{"formula": "Ca and Ti co-doped wurtzite GaN (4.17% and 4.17% of cation sites, respectively)", "case": "0 GPa, Ga44Ca2Ti2N48 quasirandom supercell, single configuration, one polar domain", "xc": "HSE06", "remark": "the same calculation in r2SCAN+rVV10 missed its lab check", "d33 piezoelectric coefficient [pm/V]": 3.3, "d31 piezoelectric coefficient [pm/V]": -1.6, "d15 piezoelectric coefficient [pm/V]": -3.0, "d33,f (clamped film, along c) [pm/V]": 2.39}
{"formula": "polar orthorhombic (Pca21) Hf0.5Zr0.5O2 with Ti on 3.12% of the cation sites", "case": "stress-free, one quasi-random Zr16Hf15TiO64 cell, single domain, axis 1 the long one and 3 along the polarization as counted from fluorite", "xc": "PBEsol", "remark": "not checked against measurements", "piezoelectric tensor component e33 [C/m²]": -1.55, "piezoelectric tensor component e31 [C/m²]": -1.89, "piezoelectric tensor component e32 [C/m²]": -1.77, "piezoelectric tensor component e15 [C/m²]": -0.34, "piezoelectric tensor component e24 [C/m²]": 0.74}
{"formula": "gas-phase SOF3 fragmenting into SF3 and atomic oxygen", "xc": "ωB97M-V//ωB97X-D3(BJ)", "remark": "not checked against measurements", "energy required to break the bond at T = 0 K [eV]": 3.97}
{"formula": "polar orthorhombic ZrO2 whose cation sites are 6.25% Y and 3.12% Si, with 1.56% of the O sites vacant to compensate", "case": "zero pressure, one Zr29Y2SiO63 SQS", "xc": "PBEsol", "mean static relative permittivity at constant strain": 27.8, "static relative permittivity εr along the long axis a at constant strain": 22.6, "κ along b (static, fixed strain)": 28.8, "low-frequency dielectric constant along [001], the polar axis, at constant strain": 32.0}
{"formula": "GaN", "sg": "P63mc", "case": "Ge on Ga's site at the I2 stacking fault on (0001), charge +1", "xc": "r2SCAN", "remark": "not checked against measurements", "dopant segregation energy at the site closest to the fault plane, taken from the side of the polar fault with the lower dopant energy, negative values meaning segregation is favored [eV]": 0.097, "dopant segregation energy at the most favorable site near the fault, taken from the side of the polar fault with the lower dopant energy, negative values meaning segregation is favored [eV]": 0.001}
{"formula": "Cd-doped zinc-blende ZnO (41.7% of cations replaced)", "case": "zero pressure, one Zn28Cd20O48 SQS", "xc": "r2SCAN+rVV10", "remark": "not checked against measurements", "unit-cell parameter a [Å]": 4.742}
{"formula": "a-Al2O3 with a surface OH coverage of 7.2 per nm²", "case": "reaction [CH3O3S]* + Mo(CO)6 → [CH3O3S]Mo(CO)5* + CO at a full inhibitor layer of methanesulfonic acid (bound by MeSO3H + OH* → CH3SO3* + H2O; 3.6 per nm²), less one molecule per cell,, 1.11 nm² supercell, gas pressure 10 Pa", "xc": "transition-state theory on optB88-vdW//r2SCAN+rVV10", "remark": "not checked against measurements; one patch of a glass that a learned potential made; the slab has a lower form; with estimated vibrations", "log10 of the net rate per site in s⁻¹ at 150 °C, ignoring competing reactions": -7.5, "log10 of the net rate per site in s⁻¹ at 250 °C, ignoring competing reactions": -6.0, "log10 of the net rate per site in s⁻¹ at 350 °C, ignoring competing reactions": -5.0}
{"formula": "free-standing (110) slab of monoclinic (P21/c) ZrO2 with 8 cation layers", "case": "each face losing 3 O per 39 Å² and gaining 2 F for every O lost", "xc": "r2SCAN+rVV10", "remark": "not checked against measurements", "average bond length in cation layer 1 from the surface (averaged over both surfaces) [Å]": 2.064, "average bond length in cation layer 2 from the surface (averaged over both surfaces) [Å]": 2.146, "average bond length in cation layer 3 from the surface (averaged over both surfaces) [Å]": 2.138, "average bond length in cation layer 4 from the surface (averaged over both surfaces) [Å]": 2.143}
{"formula": "cubic aluminium", "sg": "Fm-3m", "case": "freestanding 2.3-nm-thick (111)-oriented thin film, 10-atomic-layer film with current flowing along [10-1] at 300 K", "xc": "r2SCAN", "remark": "not checked against measurements", "ballistic conductance per unit width [G₀/nm]": 34.7, "ballistic conductance per unit cross-sectional area [×10¹⁵ S/m²]": 1.17, "Sharvin conductance per unit area relative to the bulk value": 0.849, "conductivity normalised by its bulk value at the same constant τ": 0.709}
{"formula": "α-Ga2O3", "sg": "R-3c", "case": "interstitial Mg, in the growth that favours it most, with chemical potentials relative to the elements of -3.07 eV for Mg", "xc": "r2SCAN with HSE06 band edges + a hydrogenic model with r2SCAN's band mass", "remark": "a lower state may be missing; not checked against measurements", "E_form at the VBM (q = +1) [eV]": 0.75, "E_form at the VBM (q = 0) [eV]": 5.37}
{"formula": "gaseous Te(CF3)⁻", "case": "singlet, anion of: (trifluoromethyl)tellurium", "xc": "ωB97X-D3(BJ)", "Te–C distance [Å]": 2.141}
{"formula": "InGaZnO4", "sg": "P2/m", "case": "Al on Zn's site next to interstitial O, Ga and Zn ordered in rows, charge 0, spin 1/2, about C1 symmetry, nucleus: Ga with 5 O at 1.82 to 2.18 Å, 1.82 Å from the atom with the most spin", "xc": "HSE06", "remark": "this charge is never the stable one", "nuclear quadrupole coupling constant (NQCC) of gallium-69 [MHz]": -38.2, "ηQ": 0.43, "Voronoi atomic spin population ρ [electrons]": -0.006, "site-projected net spin of s character (PAW sphere) [electrons]": -0.004, "p-orbital spin population in the atom's PAW sphere [electrons]": -0.006, "atomic d spin population ρd (PAW sphere) [electrons]": 0.002}
{"formula": "the gas-phase reaction RhHF2 → RhF + HF", "xc": "PBE0-D3(BJ)", "remark": "not checked against measurements; the saddle lies below the separated products", "HTS − H_reactants at 298 K, single step [kJ/mol]": 77.2, "entropy of activation at 298 K and 1 bar (one step) [J/(mol K)]": 3}
{"formula": "gas-phase dissociative electron attachment e⁻ + GaMe2(NMe2) → GaMe(NMe2) + CH3⁻", "xc": "CCSD(T)//ωB97X-D3(BJ)", "remark": "not checked against measurements", "thermodynamic threshold energy at 0 K [eV]": 3.26}
{"formula": "gaseous Se(NMe2)(OH)", "case": "name: (dimethylamido)(hydroxo)selenium", "xc": "ωB97M-V//ωB97X-D3(BJ)", "Se(4p) character of the attached electron's orbital at the anion's equilibrium geometry [%]": 53, "N(2p) character of the attached electron's orbital at the anion's equilibrium geometry [%]": 20, "O(2p) character of the attached electron's orbital at the anion's equilibrium geometry [%]": 17, "H(1s) character of the attached electron's orbital at the anion's equilibrium geometry [%]": 4, "r_rms (added-electron orbital, anion at its optimized geometry) [Å]": 1.9}
{"formula": "the gas-phase ion-pair formation e⁻ + AlEtCl → AlEt⁺ + Cl⁻ + e⁻", "xc": "ωB97M-V//ωB97X-D3(BJ)", "remark": "not checked against measurements", "thermodynamic threshold energy at 0 K [eV]": 7.41}
{"formula": "trigonal yttrium oxide fluoride", "case": "ruthenium replacing yttrium", "xc": "r2SCAN with HSE06 band edges", "remark": "less sure for a partly filled d or f shell; the host's gap may be too narrow", "acceptor ionization energy (0/-) [eV]": 3.60, "(0/-) thermodynamic transition level below the conduction band edge [eV]": 3.04, "(-/2-) thermodynamic transition level above the valence band edge [eV]": 4.51, "(-/2-) thermodynamic transition level below the conduction band edge [eV]": 2.12, "(2-/3-) thermodynamic transition level above the valence band edge [eV]": 5.31, "(2-/3-) thermodynamic transition level below the conduction band edge [eV]": 1.33}
{"formula": "elementary step MoOCl4* + Si* → MoOCl3* + SiCl* on Mo(321)", "xc": "harmonic transition-state theory on r2SCAN+rVV10//rev-vdW-DF2", "remark": "the same calculation in rev-vdW-DF2 missed its lab check on barriers; close to its periodic image, so may depend on the cell's size; only an estimate, as no saddle converged; further bonds break past the saddle", "lg(kf/s⁻¹) at 200 °C, site-normalised, unit coverages": 9.2, "lg(kf/s⁻¹) at 300 °C, site-normalised, unit coverages": 9.8, "lg(kf/s⁻¹) at 400 °C, site-normalised, unit coverages": 10.2, "log10 of the backward rate constant in site⁻¹ s⁻¹ at 300 °C and unit coverages": 6.8}
{"formula": "missing O atom near the interface of amorphous Al2O3 with amorphous InGaZn4O7", "case": "6.4 Å into the amorphous InGaZn4O7 from interface 1, total charge +2, reaction: H in the O vacancy + H on a nearby anion → the vacancy + H2", "xc": "r2SCAN", "remark": "one path at one site in one model; a doubtful saddle; no saddle lies above both ends; not checked against measurements", "barrier for the forward reaction [eV]": 1.11}
{"formula": "normal O site near the interface of an amorphous HfO2 film on amorphous InGa3Zn2O8", "case": "2.5 Å into the amorphous InGa3Zn2O8 from interface 1, total charge +1, reaction: O-H → H on another O, sought towards the channel's middle", "xc": "r2SCAN + transition-state theory with a kT/h prefactor", "remark": "one path at one site in one model; not checked against measurements", "log10(k_forward [s⁻¹]), ZPE included, at 125 °C": 10.2, "log10(k_forward [s⁻¹]), ZPE included, at 400 °C": 11.5, "base-10 logarithm of the reverse rate constant (s⁻¹) including zero-point energy at 125 °C": -3.0, "base-10 logarithm of the reverse rate constant (s⁻¹) including zero-point energy at 400 °C": 3.7}
{"formula": "a single In adatom on bare tetragonal W2N(001), of the β-Mo2N type", "case": "unreacted with the surface", "xc": "RPBE", "remark": "the same calculation in r2SCAN+rVV10 missed its lab check; the surface is metastable, as it has a lower form", "binding energy relative to the free atom (positive = bound) [eV]": 2.50}
{"formula": "amorphous In-Zn oxide (In:Zn = 1:1)", "case": "In atom (bonded to 5 O; 3.18 Å from the defect) at an O vacancy holding two H (charge +2; as one H on metal and a hydroxyl; the missing O was bonded to 2 In and 1 Zn; nearest metals Zn at 1.9 Å, In at 2.0 Å, In at 2.3 Å, In at 3.2 Å and In at 3.4 Å)", "xc": "LAK on r2SCAN geometries", "remark": "such values missed their lab check, which had only other elements; a learned potential made the glass", "C_Q (e²qQ/h) of ¹¹⁵In [MHz]": 249}
{"formula": "unsupported 6-cation-layer HfO2 (101) slab cleaved from the tetragonal P42/nmc phase", "case": "indexed on a 3.6 × 3.6 × 5.2 Å cell, bare, doped with 1 Ce for Hf per 45 Å² cell, dopants in the outermost cation layer", "xc": "PBEsol on r2SCAN+rVV10 geometries", "remark": "the same calculation in r2SCAN+rVV10 missed its lab check; the doped film is only metastable", "segregation energy from the film's middle (negative if favorable) [eV per Ce]": -1.088}
{"formula": "hydroxylated tetragonal SrTiO3(001), SrO-ended, with 3.3 OH that bridge two Sr and 3.3 lattice OH per nm²", "case": "etch step *Sr + *OH + HBr(g) → *Sr-Br + H2O(g) (HBr turning OH into H2O, with its Br going to Sr), lateral cell area of 1.21 nm²", "xc": "RPBE//r2SCAN+rVV10", "remark": "not checked against measurements; the surface is metastable, as it has a lower form", "energy change of reaction, separated reactants to products after desorption [eV]": -1.16, "reaction energy before product desorption, relative to the separated reactants [eV]": -1.45, "product desorption energy [eV]": 0.29}